| Formula | System | Method | Remark | net growth per cycle of rhodium at a deposition temperature of 400 °C [atoms/nm²] |
|---|---|---|---|---|
| thermal ALD of Rh on Rh(211) using Rh(acac)(cod) and NH<sub>3</sub> | doses: 10 Pa for 2 s then 100 Pa for 10 s, with 5 s purges, acac: acetylacetonate, cod: 1,5-cyclooctadiene | a mean-field microkinetic model on optB88-vdW//rev-vdW-DF2 (worse than guessing on published processes) | this model missed its lab check; every site acts as a step edge in the model; the precursor already loosens a ligand as it lands; the model has no sink for the precursor's carbon, so any that stays limits growth; self-limited growth | 1.3 |